Computed values

## amorphous TeO2, reaction Te-O + NH3 → Te-NH2 + H-O of one molecule with one Te-O bond, at one 1.99 Å bond picked as typical, with the attacked Te bonded to 4 O, and the leaving O to 2 Te at an angle of 126° to the bond, at the transition state
r2SCAN+rVV10 results
remark: a learned potential made the glass; a higher saddle may lie on the way
imaginary vibrational frequency with the remaining glass atoms frozen: 272 cm^-1
d(Te–O) between the attacked and leaving atoms: 3.33 Å
d(Te–N) between the attacked atom and the N from the molecule: 2.02 Å
r(N_mol···H_transferred): 1.32 Å
distance d(O–H) between the leaving and transferred atoms: 1.16 Å

## perovskite (CaTiO3)_8 containing 4 Ca-site Sr and 4 Ti-site Zr, single quasirandom atomic arrangement, relaxed to σij = 0
r2SCAN+rVV10 results
remark: not checked against measurements; the perovskite cell's tilts and polarity may come from its cation order
energy measured from the phase-separated perovskites 0.5 CaTiO3 + 0.5 SrZrO3: 127.7 meV per formula unit

## bulk Si (Fd-3m) containing Se_Si defects at a site fraction of 1.56% (7.7×10²⁰ cm⁻³), periodic charge-neutral doping, pristine r2SCAN lattice constants, SOC not included
LAK on r2SCAN geometries results
remark: not checked against measurements; its carriers are neither clearly free nor bound; the conduction band edge is ill-defined
shift of the lowest split CBM level upon doping: -0.275 eV
spectral weight carried by the lowest level arising from the conduction-band-edge splitting: 48 %
ΔE of the second-lowest split CBM level (doped minus undoped): 0.002 eV
spectral weight of the second-lowest sublevel of the split CBM: 26 %
doping-induced shift of the third-lowest CBM sublevel: 0.263 eV
spectral weight of the third-lowest component of the split conduction band edge: 23 %

## amorphous SiO2 with 4.1 OH per nm², reaction O-H* + (O)2Ta(NMe2)3* → (O)3Ta(NMe2)2* + HNMe2 (later ligand exchange; following O-H* + Ta(NMe2)5 → O-Ta(NMe2)4* + HNMe2 and then O-H* + O-Ta(NMe2)4* → (O)2Ta(NMe2)3* + HNMe2; the grafted Ta is bonded to two O of the surface), 1.45 nm² cell
HSE06-D3(BJ)//r2SCAN+rVV10 results
remark: r2SCAN+rVV10 missed its lab check on barriers; a higher saddle may lie on the way; one patch of a glass that a learned potential made
barrier height ΔE‡: 0.65 eV
Ea,rev (from adsorbed products): 0.81 eV
overall activation energy (maximum energy increase from any state to any later state, including desorption): 0.69 eV

## orthorhombic HfO2 (Pca21), Sc-C pair (ScHf–CO), charge 0, spin 1/2, on the O site with 3 Hf at a mean 2.10 Å, about C1 symmetry, nucleus: C with 1 O at 1.42 Å, 1 Sc at 2.21 Å and 3 Hf at 2.21 to 2.75 Å, part of the defect and with the most spin
DD-PBE0 on HSE06 geometries results
remark: this charge is never the stable one; the electron may be partly the host's own
carbon-13 contact hyperfine coupling: 36.1 MHz
b(¹³C) (where A∥ = a + 2b): 56.3 MHz
net unpaired spin inside the atomic Voronoi polyhedron: 0.615 electrons

## (La, Na) co-doped Ruddlesden-Popper Sr5Ti4O13 (1 La and 1 Na on Sr sites per 2 formula units), minimum-energy arrangement found, unstressed, SG C2, Ruddlesden-Popper parent axes a ≤ b, single domain, T = 0 K, fixed strain
LDA results
remark: the same calculation in r2SCAN+rVV10 missed its lab check; functionals disagree on whether it's polar; the cell is polar, so this may be a frozen ferroelectric's response; its symmetry isn't settled
relative permittivity εr in the b direction from the D–E chord between ±1 MV/cm: 117
b-axis polarisation at 1 MV/cm relative to zero field: 10.27 μC cm⁻²
energy stored per unit volume in a 1 MV/cm field parallel to b: 4.40 J/cm³

## BP:Si (F-43m, [Si] = 2.7×10²¹ cm⁻³, 6.25% of the B sublattice), periodic charge-neutral doping, pristine r2SCAN lattice constants, SOC not included
TASK on r2SCAN geometries results
remark: the same calculation in HSE06 missed its lab check
theoretical Δ(EC − EV) of the pristine host with the same density n of jellium-compensated electrons: -0.038 eV
electron optical effective mass (undoped host, same electron concentration, jellium background): 0.416 mₑ
unscreened plasma energy ħω_p of the undoped host at the same electron density in jellium: 2.98 eV

## β-Si3N4 (0001) facet functionalized with NH2 at 6.0/nm² and NH at 6.0/nm², O atom (in C5CrO5; bonded to C; 5.1 Å above the adsorbate-free surface's top heavy atom) of the adsorbed product of the step Cr(CO)6 → Cr(CO)5* + CO, adsorbate coverage of 0.67 per nm²
r2SCAN ΔSCF on r2SCAN+rVV10 geometries results
remark: not checked against measurements; the product may have lower forms
chemical shift ΔEb of the oxygen 1s binding energy relative to oxygen bonded to carbon in Cr(CO)6 vapour: -3.10 eV
initial-state contribution to the O 1s core-level shift relative to O bonded to C in gas-phase Cr(CO)6: -2.26 eV
final-state contribution to the O 1s core-level shift relative to O bonded to C in gas-phase Cr(CO)6: -0.84 eV